DFT results

| formula | case | theory | remark | isotropic hyperfine coupling a_iso of gallium-69 [MHz] | principal value of A(⁶⁹Ga) with the smallest magnitude [MHz] | principal ⁶⁹Ga hyperfine coupling constant of intermediate magnitude [MHz] | largest-magnitude principal component of the gallium-69 hyperfine interaction [MHz] |
|---|---|---|---|---|---|---|---|
| amorphous InGaZnO_x (In/Ga/Zn molar ratio 1/3/2) | Ga atom (neighbours O at 1.79, 1.82 and 1.84 Å; nearest metal Ga at 2.67 Å; 1.87 Å from the defect) at an O vacancy (charge +1; the missing O was bonded to 2 Ga and 1 Zn; nearest metals Ga at 1.9 Å, Ga at 1.9 Å, Zn at 2.8 Å, Ga at 3.2 Å and Ga at 3.3 Å) | LAK on r²SCAN geometries | not checked against measurements; a learned potential made the glass; the isotropic part lacks core polarization; this form is never the stable one in HSE06 | 584 | 523 | 527 | 703 |
| amorphous In-Ga-Zn oxide (In:Ga:Zn = 1:4:1) | Ga atom (neighbours O at 1.83, 1.88, 1.89 and 1.96 Å; nearest metal Ga at 2.94 Å; 1.82 Å from the defect) at an O vacancy (charge +1; the missing O was bonded to 1 In and 2 Ga; nearest metals Ga at 1.8 Å, Ga at 1.9 Å, In at 2.2 Å, Ga at 3.0 Å and Ga at 3.2 Å) | LAK on r²SCAN geometries | not checked against measurements; a learned potential made the glass; the isotropic part lacks core polarization; this form is never the stable one in HSE06 | 284 | 263 | 265 | 325 |
| amorphous gallium-zinc oxide (2:1 Ga:Zn) | Ga atom (neighbours O at 1.89, 1.89, 1.99, 2.04 and 2.06 Å; nearest metal Ga at 2.82 Å; 2.1 Å from the defect) at an O vacancy holding one H (charge 0; as H on metal; the missing O was bonded to 2 Ga and 2 Zn; nearest metals Ga at 1.9 Å, Zn at 2.1 Å, Ga at 2.1 Å, Zn at 3.2 Å and Ga at 3.2 Å) | r2SCAN meta-GGA | not checked against measurements; a learned potential made the glass; this method's Ga and In couplings were 30 to 70% too small in two measured radicals; the isotropic part lacks core polarization; this form is never the stable one in HSE06 | 72.3 | 67.6 | 68.3 | 80.9 |
| low-density amorphous structure of InGaZnO4 at 5.24 grams per cubic centimetre | Ga atom (neighbours O at 1.85, 1.86, 1.88 and 1.91 Å; nearest metal Ga at 3.00 Å; 4.52 Å from the defect) at an O vacancy (charge +1; the missing O was bonded to 2 Ga and 1 Zn; nearest metals Ga at 1.6 Å, Ga at 1.8 Å, Zn at 2.0 Å, Zn at 3.1 Å and Ga at 3.7 Å) | LAK on r²SCAN geometries | not checked against measurements; a learned potential made the glass; the isotropic part lacks core polarization; this form is never the stable one in HSE06 | 50.7 | 46.5 | 46.9 | 58.8 |